Simulation summary

When CH adsorbed on Si-terminated IrSi(011) (axes b < a < c) carrying 7.6 preadsorbed Si per nm² (1.57 nm² of surface per periodic cell) is calculated with optB88-vdW//rev-vdW-DF2 (remark: the same calculation in rev-vdW-DF2 missed its lab check on clean surfaces), the formation energy (against CH4(g) and H2(g)) is -0.14 eV and the change in adsorption energy from the clean surface (positive if weaker) is -2.03 eV.
We ran ωB97M-V/C-PCM//B3LYP-D4 on the oxidative attack of Br2 on the In–P bond of the InCl2(H2O)–PH2 cluster model of InP in water (alternative path (not the lowest found) via multi-step oxidation, 3 extra explicit waters, 1 M etchant) (remark: this method missed its lab check; rough, as a constrained structure stands in for a saddle; the metal has fewer neighbors than in many solids, so may react far more easily than its film; the metal may hold too few waters; ωB97M-V's barriers on metals are below measured ones) and found that its Gibbs energy barrier at 25 °C (largest rise from the reactants or any minimum reached first) is 23.6 kJ/mol.